crystal	symmetry	system	functional	relative permittivity ε<sub>r</sub> (static, AMSET input)	effective PO phonon energy ħω_PO [meV]
As1 Cu3 S3	R3c, rhombohedral	temperature: 600, bands: hse06, carriers: electrons, doping: 19	phonons at Γ and the response to a field (r2SCAN+rVV10)	11.6	17
MoTe<sub>2</sub> (molybdenum ditelluride)	R-3m, rhombohedral	temperature: 600, carriers: electrons, doping: 19	phonons at Γ and the response to a field (r2SCAN+rVV10)	16.3	32